DFT results

formula	case	method	remark	C_Q(¹⁷O) [MHz]
InGaZnO₄ (amorphous, quench rate = 3 K/ps)	O atom (bonded to 2 Ga and 1 Zn at 1.84 to 1.94 Å), defect-free, quenched sample 2	r2SCAN with semicore states	such values missed their lab check; a learned potential made the glass; the sign means little, as η is near 1	4.72